Calculated properties

Calculations on As replacing Ge (site 1 of 5) in SnSi6C2Ge5 (space group P1) (1 out of 10) with DFT-r2SCAN yield a substitutional energy of 0.31 eV. Calculations on Co substituting for Cr in a sheet of CrPS3Te (1 in 6) with DFT-PBEsol yield a total magnetization of the cell of 15 μ_B and a maximum site-projected spin moment of 2.681 μ_B. With MS1, we obtain for Sb substituting for As (4-fold site) in YCuAs2 (space group C2/m) (1 in 16) (remark: doubtful: the cells may differ in a second way, such as a distortion that only some of them made, so their differences needn't come from the stated change) a density of states within about 0.4 eV of the Fermi energy of 0.184 states/eV per atom. With OFR2, we obtain for the (010) surface of Hf3Pt2PdZnIn2 (space group Amm2) (19.3 Å film) (remark: doubtful: it includes the strain energy of another functional's geometry) a surface formation energy of 1.79 J/m². Calculations on the (010) surface of Ag2GaS3 (space group Cc) (6.0 Å film) with HISS yield a density of states within about 0.2 eV of the Fermi energy of 0.530 states/eV per atom. With DFT-r2SCAN, we obtain for YAgSnPbS4 (space group P2/m) a K_0 of 67 GPa. With DFT-PBEsol, we obtain for Rb2LaOsO6 (space group Fm-3m) an atomic volume of 15.5 A^3/atom. With DFT-PBEsol, we obtain for stannite-type Cu2HgSnSe4 a formation energy of -0.27 eV per atom. Calculations on Sn replacing Hf in HfZr3N2 (space group Cmmm) (1 out of 4) with DFT-HSE06 yield a substitutional energy of 3.11 eV. Calculations on the (001) surface plane of Sc6Ru5Co (space group Immm) (20.0 Å slab) with vdW-DF-cx yield a density of states within about 0.2 eV of the Fermi energy of 0.891 states/eV per atom. Calculations on CsPdBr3 (space group C2/m) with mBEEF yield a direction-averaged hole mass m_h (harmonic mean) of 2.583 m_0. With LAK, we obtain for a sheet of CdAt2 (space group R-3m) (4 layers) a direction-averaged hole mass m_h (harmonic mean) of 0.579 m_0. With r2SCAN+SOC, we obtain for the (110) surface plane of La2Ni2Ga (space group Cmmm) (11.3 Å slab) a density of states within about 0.2 eV of the Fermi energy of 0.691 states/eV per atom. With DFT-HSE06, we obtain for the (100) surface of PdAu3In2 (space group C2/m) (11.9 Å film) an electron work function of 4.38 eV. Calculations on Ti replacing Hf (site 2 of 2) in Hf2Ta3VC6 (space group P3m1) (1 out of 8) with OFR2 yield a density of states within about 0.4 eV of the Fermi energy of 0.294 states/eV per atom. Calculations on Cd substituting for Bi (site 1 of 3) in Bi3InSe6 (space group P21/m) (16.7% Cd) with TASK (remark: doubtful) yield a total magnetization of the cell of 0.397 μ_B and a maximum site-projected spin moment of 0.108 μ_B. Calculations on Ni replacing Cu (site 1 of 2) in Ti8MnCu3 (space group P4/mmm) (1 out of 12) with DFT-r2SCAN yield a substitutional energy of -0.39 eV. With DFT-r2SCAN, we obtain for a neutral Fe vacancy (next to 6 Co and 6 Fe) in Fe2Co2Pt (space group R3m) (35-atom cell, from the pure elements) a formation enthalpy of 1.97 eV. Calculations on a 2D sheet of PbO (space group Pnma) (4-layer stack) with r2SCAN+rVV10 yield a direction-averaged hole mass m_h (harmonic mean) of 2.308 m_0. Calculations on a neutral H interstitial in NiAuIn4 (space group P4/mmm) (24-atom cell, from the pure elements) with GAM (remark: doubtful: it includes the strain energy of another functional's geometry) yield a formation enthalpy of 0.66 eV. Calculations on the (010) surface of TaMo (space group C2/m) (6.8 Å film) with DFT-HSE06 yield a density of states within about 0.2 eV of the Fermi energy of 0.742 states/eV per atom. With TASK, we obtain for GeSbSe3 (space group R-3) a direction-averaged hole mass m_h (harmonic mean) of 0.578 m_0. With RS-DDH, we obtain for HgAl2SeTe3 (space group P1) a theoretical largest gap near E_F of 2.016 eV and a theoretical energy gap between occupied and unoccupied states of 2.016 eV. Calculations on the (100) surface plane of W2RuPt (space group I4/mmm) (7.8 Å slab) with rev-vdW-DF2 yield an electron work function of 5.02 eV.